DFT results

Compound & System & Theory & Remark & Highest occupied eigenvalue aligned to the electrostatic vacuum potential on the atom's side [eV] & E_LUMO vs. vacuum level on the side with the atom [eV] \\
\hline
lone calcium atom on a free-standing one-layer 1T-HfS2 membrane with two S vacancies, one in each face and as near each other as possible & adsorbed state, 46-atom supercell of the sheet & r2SCAN+rVV10 & the spin state depends on the k-mesh & -4.09 & -3.97 \\
one V atom on a free-standing octahedral (1T) HfSe2 monolayer missing one Se atom from its upper face & adsorbed from above, 47-atom sheet supercell & HSE06+rVV10 on r2SCAN+rVV10 geometries & - & -4.83 & -4.58 \\